Computed values

[r2SCAN ΔSCF on r2SCAN+rVV10 geometries] α-cristobalite SiO2(101) with 4.9 single silanols per nm², Ni atom (in HNiS; bonded to S, and to 2 O of the surface) of the adsorbed product of the step O-Ni(C5H5)* + H2S → O-Ni(SH)* + CpH (earlier: NiCp2 binds at O-H and loses Cp as CpH), coverage 0.61 per nm² (remark: not checked against measurements; the product may have lower forms; less sure, as electrons probably drifted into a level that the hole pulls down; about the mean of a spin-split line; functionals disagree widely; less sure for a transition metal in a compound): ΔE_B(Ni 2p3/2) relative to Ni bound to 4 C in Ni(CO)4(g) = -0.65 eV, screening contribution to the Ni 2p3/2 binding energy shift with respect to Ni bound to 4 C atoms in gaseous Ni(CO)4 = -0.96 eV
[HSE06 hybrid DFT] In_Hf near the a-HfO2/a-In3GaZn2O8 interface, distance to interface 2 = 0.7 Å, in a-HfO2, O coordination number 8 (remark: one site in one model; shallow levels aren't counted; includes a wider rearrangement of the stack): preferred charge state for a Fermi level at the valence band top of amorphous In3GaZn2O8 = 1 e, stable defect charge for the Fermi level at the bottom of the conduction band of amorphous In3GaZn2O8 = -1 e
[r2SCAN meta-GGA] gallium arsenide, osmium substituting for gallium, defect charge of +1 (remark: such values missed their lab check, which had only other elements; one k-point can split like atoms by about 0.3 eV): initial-state Ga 2p core-level shift (CLS) in binding energy vs. pristine bulk, mean over 12 atoms 4.0 Å from the defect centre = 0.21 eV
[r2SCAN+rVV10] 6-atom Bi cluster on the hydroxylated m-HfO2 (-111) surface, with terminal and bridging OH coverages of 2.3 and 2.3 nm⁻², most stable of the structures adsorbed flat: d_min(Bi-Bi) in the cluster = 2.90 angstrom, shortest distance to a surface O atom = 2.36 angstrom, net Bader charge of the cluster = 0.33 e, net Hirshfeld spin moment of the cluster = 0.0 μB, metal–support adhesion energy of the whole cluster, with the free cluster held in its adsorbed shape (positive if bound) = 2.38 eV
[r2SCAN meta-GGA] monoclinic gallium oxide, beryllium substituting for gallium next to carbon substituting for oxygen, charge +1, on the O site with 3 Ga at 1.84 to 1.94 Å and the Ga site with 4 O at 1.84 to 1.87 Å, atom: Be with 2 O at 1.52 to 1.55 Å and 1 C at 1.68 Å, part of the defect: net Bader charge on Be in the ground state = 1.69 e
[HSE06 on r2SCAN geometries] Ru interstitial in a-MgAl2O4, E_F = (E_VBM + E_CBM)/2 (remark: not checked against measurements; a learned potential made the glass): charge state with the lowest formation energy = 2 e
[DFT-LDA] zb-AlN:Mg,Zr with Mg on 25% and Zr on 25% of cation sites, 0 GPa, Al24Mg12Zr12N48 quasirandom supercell, single configuration (remark: not checked against measurements): energy relative to the wurtzite phase = -23.5 meV per formula unit
[RPBE//r2SCAN+rVV10] pristine p(2×2)-reconstructed Si0.5Ge0.5(100) slab with tilted dimers after H adsorption at 4.9 per nm², removal of one surface atom as SiH4(g), 1.23 nm² surface cell (remark: not checked against measurements; an upper bound; one random arrangement of the alloy): E_rem, lowest value among the sites found, any ligands sourced from the surface = 2.87 eV
[LC-ωPBE-D3(BJ)/SMD//B3LYP-D4 with no outer waters] the aqueous conversion of [Sc(C2H5O7P2)(H2O)4] (pentagonal bipyramidal, singlet, ligand bound by 3 phosphoryl O, protonated at alcohol O and phosphoryl O) to [Sc(C2H5O7P2)(H2O)6] (square antiprismatic, singlet, ligand bound by 2 phosphoryl O, protonated at alcohol O and phosphoryl O), balanced by liquid water; ligand, in any protonation state: 1-hydroxyethane-1,1-diphosphonate (remark: not checked against measurements): standard Gibbs free energy change at 25 °C = 28.5 kJ mol⁻¹
[r2SCAN meta-GGA] cubic rhodium aluminide [Pm-3m], cadmium substituting for aluminum: q_Bader(Cd) = 0.34 e, local magnetic moment on Cd = 0 μB, relaxation volume = 6.2 Å3, closest Cd-Rh contact = 2.66 angstrom, closest Cd-Al contact = 2.98 angstrom
[r2SCAN on HSE06 geometries] rutile TiO2 [P42/mnm], Rh on Ti's site, charge +2, spin 3/2, about C2 symmetry, nucleus: O with 1 Rh at 1.97 Å and 2 Ti at 1.97 to 1.98 Å, 1.97 Å from the atom with the most spin, mean of 2 alike (remark: the ground state is unsure; in a test radical the isotropic part was over 25% off the all-electron value): isotropic ¹⁷O hyperfine constant A_iso = -1.55 MHz, uniaxial hyperfine constant b of the oxygen-17 nucleus (A∥ = a + 2b) = -1.86 MHz
[LAK on r2SCAN geometries] amorphous oxide with a metal composition of In:Ga:Zn = 1:3:2, O atom (bonded to 1 In and 2 Ga; to 2 In and 2 Ga without the defect; 2.58 Å from the defect) at an O vacancy (charge +2; the missing O was bonded to 1 In, 2 Ga and 1 Zn; nearest metals In at 2.0 Å, Ga at 2.3 Å, Zn at 2.4 Å, Ga at 2.4 Å and In at 2.7 Å) (remark: such values missed their lab check; a learned potential made the glass; includes a lasting rearrangement of the glass): ¹⁷O quadrupole coupling constant (C_Q) = -3.38 MHz
[r2SCAN on PBEsol geometries] orthorhombic calcium monosilicide [Cmcm], random substitution of silicon by calcium, Si-site fraction 12%, overall site fraction 6.2/100 (remark: many defects may have changed form on relaxing): electronic density of states at the Fermi energy, N(E_F) = 0.48 states/(eV atom)
[r2SCAN+rVV10] C at the coherent interface of Cu(111) with two sheets of h-BN, one solute atom per 0.66 nm², matched at 1:1 surface cells, rotated by 0°, BN strained by 0.7% and 0.7% (remark: the same calculation in r2SCAN missed its lab check; an idealized interface, with no sites tried inside the BN; includes a transfer of charge that parted faces wouldn't have): Rice-Wang change in cleavage work per impurity atom (negative when embrittling), impurity left on the BN side of the cleaved interface = 4.23 eV, solute-induced change in the work of separation per unit area, with the solute left on the BN fracture surface = 1.03 J/m²
[optB88-vdW//rev-vdW-DF2] step CH3OH* → CH3O* + H* on TMM-precovered Ru(0001) (2.9 TMM/nm²), 1.02 nm² cell, tmm: trimethylenemethane (remark: the same calculation in rev-vdW-DF2 missed its lab check on clean surfaces' barriers; it binds differently on the clean surface): transition-state destabilization relative to the clean surface, both energies referenced to the gas (positive = less stable) = 0.64 eV
[DD-r2SCAN] magnesium oxide, rhodium substituting for magnesium, total magnetic moment 1 μB for q = 0 and 2 μB for q = -1 (remark: the carrier changes its orbital on the way; such barriers missed their lab check, and real ones can be far lower): classical e⁻ capture barrier (CCD curve crossing, q_initial = 0) = 0.34 eV, nonradiative electron capture barrier in the Marcus approximation, charge state 0 before capture = 0.40 eV, Marcus barrier for hole capture in charge state -1 = 1.94 eV
[RPBE//rev-vdW-DF2] Rh(hfac)(CO)2 adsorbed on Rh(111) precovered with 7.6 H per nm², 1.57 nm² cell, hfac: hexafluoroacetylacetonate (remark: the same calculation in rev-vdW-DF2 missed its lab check on clean surfaces): energy of adsorption (negative = exothermic) = 0.02 eV, adsorption energy penalty vs. the clean surface (positive = weaker binding) = 0.42 eV
[optB88-vdW//rev-vdW-DF2] P(CH3)2 on θ-CuAl2(101), Al/Cu termination (remark: the same calculation in rev-vdW-DF2 missed its lab check): ΔE_f (vs. CH4(g), PH3(g), H2(g)) = -0.21 eV
[r2SCAN meta-GGA] amorphous InZnO_x (In/Zn = 2/1), Zn atom (bonded to 3 O and 1 H; to 4 O without the defect; 1.67 Å from the defect) at an O vacancy holding one H (charge -1; as H on metal; the missing O was bonded to 2 In and 2 Zn; nearest metals Zn at 2.1 Å, Zn at 2.2 Å, In at 2.5 Å, In at 2.5 Å and In at 3.2 Å) (remark: such values missed their lab check; a learned potential made the glass; the structure isn't a minimum in HSE06; it may ionize in a larger cell; metals trap two of the electrons, and in HSE06 such forms are almost never as stable as charge +1; includes a lasting rearrangement of the glass): ⁶⁷Zn quadrupole coupling constant (C_Q) = -15.9 MHz, EFG asymmetry parameter η = 0.86
[PBE0-D3(BJ) on r2SCAN+rVV10 geometries] amorphous InGaZnO4, reaction In-O + H2S → In-SH + H-O of one molecule with one In-O bond, at one 2.09 Å bond picked for a low transition state, with the attacked In bonded to 5 O, and the leaving O to 1 Zn and 2 In at angles of 93° and 132° to the bond (remark: the same calculation in r2SCAN+rVV10 missed its lab check on reaction energies; a learned potential made the glass; other bonds change too; the search is unsure in glasses with a metal; the molecule falls apart with next to no barrier; includes a lasting rearrangement of the glass): overall reaction energy from the free gas molecule and guest-free glass to the product (negative if downhill) = -0.26 eV
[HSE06 hybrid DFT] an Al vacancy near the interface of pseudomorphic Al0.25Ga0.75N on GaN(0001), 6.1 Å into the Al0.25Ga0.75N from interface 2, the N face, (000-1), of GaN against Al0.25Ga0.75N, at a site bonded to 4 N (remark: one site in one model; the defect moves or rebonds away from this site; this method missed its lab check): effective electron correlation energy, U_eff, of the defect in charge state +3 = 0.90 eV
[r2SCAN meta-GGA] amorphous oxide with a metal composition of In:Ga:Zn = 5:1:6, O atom (bonded to 2 In and 2 Zn; 3.16 Å from the defect) at an O vacancy (charge +2; the missing O was bonded to 2 In and 2 Zn; nearest metals Zn at 2.1 Å, In at 2.2 Å, In at 2.6 Å, Zn at 2.8 Å and Zn at 3.1 Å) (remark: such values missed their lab check; a learned potential made the glass): ¹⁷O quadrupole coupling constant (C_Q) = -3.64 MHz, EFG asymmetry parameter η = 0.15
[LAK ΔSCF on r2SCAN geometries] amorphous In-Zn oxide (In:Zn = 5:1), O atom (neighbours In at 2.10 Å (which has 5 O), In at 2.12 Å (5 O), In at 2.18 Å (6 O), In at 2.54 Å (6 O)), defect-free, quenched sample 4 (remark: not checked against measurements; a learned potential made the glass): O 1s chemical shift in binding energy, referenced to the average of all O sites in the defect-free film = -0.25 eV
[r2SCAN ΔSCF] 2H-MoS2 [P63/mmc], Re on Mo's site next to a vacancy of Mo, 2H polytype, at the measured lattice, charge -1, atom: S with 2 Mo at 2.34 to 2.38 Å, 2.5 Å from the defect (remark: such values missed their lab check, which had only other elements): change in sulfur 2p binding energy from its perfect-crystal value = -1.52 eV, S 2p initial-state CLS vs. defect-free bulk = -1.27 eV, final-state contribution to the S 2p core-level shift relative to the perfect crystal = -0.25 eV